Computed values

RPBE gives a Si dangling bond (backed by three Si) near the interface of HfO2 on Si(001) (0.6 Å into the Si from interface 1, the upper (001) face of Si against HfO2, total charge 0, reaction: Si-H → bare Si + H on a nearby anion) (remark: one path at one site in one model; the same calculation in HSE06 missed its lab check) a forward barrier of 0.81 eV.

r2SCAN meta-GGA predicts that the recoil ejection of Br from the surface of non-crystalline HfO2 bearing 6.7 OH nm⁻², then with Br in place of OH at 0.8 nm⁻² (kick along the outward normal to the Br atom, which has 1 Br-Hf bond to the surface and is outermost, 1.19 nm² cell at 0 K) (remark: a learned potential made the glass) has a length of its Br-Hf bond to the surface (before the kick) of 2.69 Å, a Bader charge of the kicked Br (before the kick) of -0.70 e and a mean Bader charge of the Hf bonded to it (before the kick) of 2.60 e.

r2SCAN with HSE06 band edges predicts that interstitial iron in zinc-blende CdS (remark: a lower state may be missing) has a zero phonon line (hole capture at charge +1) of 1.49 eV, a relaxation energy (hole capture at charge +1) of 0.84 eV, a mean phonon energy (hole capture at charge +1) of 18 meV, a lower bound on the Huang Rhys factor (hole capture at charge +1) of 46.8, a classical barrier to nonradiative capture (hole capture at charge +1) of 0.13 eV and an emission width at 300 K (hole capture at charge +1) of 0.50 eV.

RPBE//r2SCAN+rVV10 gives the removal of one surface atom as Ru(g) on clean Ru(10-10) surface after uptake of 8.7 H atoms/nm² (0.92 nm² cell) (remark: not checked against measurements; an upper bound; its electronic state is in doubt; r2SCAN+rVV10's magnetism here may be an artefact) a removal energy (at the easiest site found, with any ligands taken from the surface) of 7.15 eV.

r2SCAN+rVV10 + transition-state theory with a kT/h prefactor predicts that a Si dangling bond (backed by two Si and one Ge) near the interface of HfO2/SiO2 on Si0.75Ge0.25(001) strained to Si (0.4 Å into the Si0.75Ge0.25 from interface 1, the upper (001) face of Si0.75Ge0.25 against SiO2, total charge 0, reaction: Si-H + H2O → Si-OH + H2) (remark: one path at one site in one model; more than one step, with one saddle converged; the products have a lower arrangement; not checked against measurements) has a log10 of the zero-point-corrected reverse rate per second (at 125 °C) of -5.1 and a log10 of the zero-point-corrected reverse rate per second (at 400 °C) of 2.5.

HSE06 hybrid DFT gives V_O near the interfaces of SiO2 on polar-terminated Al0.25Ga0.75N (5.8 Å into the amorphous SiO2 from interface 2, the N face, (000-1), of Al0.25Ga0.75N against SiO2, at a site bonded to 2 Si) (remark: one site in one model; a metastable level; a nearby site is lower; a lower state of another sort isn't counted; not converged with the cell's size; this method missed its lab check; includes rebonding) a vertical level above valence band of Al0.25Ga0.75N (charge +1 to +2) of 0.02 eV, a relaxation energy after the vertical transition (charge +1 to +2) of 1.33 eV and a mass-weighted displacement ΔQ between the charge states (+2/+1) of 12.3 amu^½ Å.

r2SCAN+rVV10 gives polar orthorhombic (Pca21) Hf0.5Zr0.5O2 with Lu on 6.25% of the cation sites and compensating vacancies on 1.56% of the O sites (clamped to the polar phase's (001) plane at 0% biaxial strain, in its own lowest orientation, one quasi-random Hf15Zr15Lu2O63 cell) an effective coordination number of O of 3.4 and a mean bond length of O of 2.139 Å.

ωB97M-V/SMD//B3LYP-D4 with no outer waters predicts that the aqueous conversion of [Ru(C2H3O2)2(H2O)4] (octahedral, singlet, ligand bound by 2 carboxyl O) to [Ru(C2H3O2)2(H2O)3] (octahedral, singlet, ligand bound by 3 carboxyl O) (balanced by liquid water; ligand, in any protonation state: acetate) (remark: not checked against measurements) has a standard Gibbs energy change at 25 °C of 8.5 kJ/mol.

r2SCAN meta-GGA predicts that H-doped Zn2SnO4 (P4122) with 1.56% of the O sites substituted (7.7×10²⁰ cm⁻³) (periodic array of neutral dopants, site beside 3 Zn and 1 Sn, at the undoped r2SCAN lattice, site symmetry 1, no spin-orbit coupling) (remark: the same calculation in HSE06 missed its lab check) has an optical effective mass along c (undoped host with as many electrons in rigid bands) of 0.403 m_e and an optical effective mass perpendicular to c (undoped host with as many electrons in rigid bands) of 0.397 m_e.

HSE06-D3(BJ)//r2SCAN+rVV10 gives the reaction Ga* + 3 F* + THF(g) → Ga vacancy + GaF3(THF)(g) at a top Ga atom (originally bonded to 5 F) on GaF3(01-12) at its fivefold site (2.01 nm² cell) (remark: not checked against measurements) an overall reaction energy per atom removed of 2.87 eV.

a mean-field microkinetic model on rev-vdW-DF2 (worse than guessing on published processes) gives W growth on W(110) by thermal ALD, half-cycle A: WOCl4, half-cycle B: B2H6 (doses: 10 Pa for 2 s then 100 Pa for 10 s, with 5 s purges) (remark: this model missed its lab check; rests on which adsorbates are assumed to crowd each other; the precursor may go on decomposing, so the real window may end far lower; the film may be impure; by-products leave only because the model's crowding weakens their binding; near this end, the outcome rests on a by-product's vapour pressure, which is very unsure) a lowest temperature of the ALD window (scanned from 50 to 400 °C) of 125 °C.

harmonic transition-state theory on optB88-vdW//rev-vdW-DF2 predicts that the reaction TiCpCl3* + Si* → TiCpCl2* + SiCl* on Si/Ti-terminated C54-TiSi2(131) (axes a < b < c) (remark: the same calculation in rev-vdW-DF2 missed its lab check on barriers; the barrier may be too low, as DFT didn't follow the whole path) has a log10 of the forward rate constant in s⁻¹ (200 °C, per site at unit coverages) of 5.2, a log10 of the forward rate constant in s⁻¹ (300 °C, per site at unit coverages) of 6.4, a log10 of the forward rate constant in s⁻¹ (400 °C, per site at unit coverages) of 7.3 and a log10 of the backward rate constant in s⁻¹ (300 °C, per site at unit coverages) of 2.4.